Crystal	Case	Theory	Remark	Result
Si dangling bond (three O back bonds) near the SiO2/Si(001) interface (model 2)	2.6 Å into the amorphous SiO2 from interface 1, total charge 0, reaction: Si• + NH3 → Si-NH2 + H	r2SCAN	one path at one site in one model; the bonds that change differ from those named; the released atom ends up bonded, not free; only one step of a longer route, starting from an intermediate; not checked against measurements	reverse barrier 0.90 eV
ZnO in the P63mc structure containing 5.9×10²⁰ bromine impurities per cubic centimeter on 1.39% of the oxygen lattice positions	periodic charge-neutral doping, pristine r2SCAN lattice constants, SOC not included	LAK on r2SCAN geometries	the same calculation in HSE06 missed its lab check	Fermi level above the valence band edge 2.312 eV; rise of the absorption edge 0.937 eV; optical effective mass of the electrons 0.398 m_e; unscreened plasma energy 1.43 eV
(101) face of α-cristobalite (SiO2) bearing 4.9 single silanols (≡Si–OH) per square nanometre	reaction Si-O-H* + Sn(NMe2)4 → Si-O-Sn(NMe2)3* + HNMe2 (next cycle's ligand exchange; following O-H* + SiCl4 → O-SiCl3* + HCl and then O-SiCl3* + H2O → O-SiCl2(OH)* + HCl and then O-SiCl2(OH)* + H2O → O-SiCl(OH)2* + HCl and then O-SiCl(OH)2* + H2O → O-Si(OH)3* + HCl; the grafted Si is bonded to one O of the surface), A_cell = 1.63 nm²	transition-state theory on RPBE//r2SCAN+rVV10	r2SCAN+rVV10 missed its lab check on barriers	log10 of the rate constant of crossing the barrier in s⁻¹ (from the adsorbed state, 100 °C) 5.7
reaction Zr(CH3)2(Cp)* → Zr(CH3)2* + (Cp)* on Si-terminated ZrSi2(021) (axes c < a < b)	-	rev-vdW-DF2	this method puts whole depositions too far uphill	reaction energy (each species adsorbed separately) 0.76 eV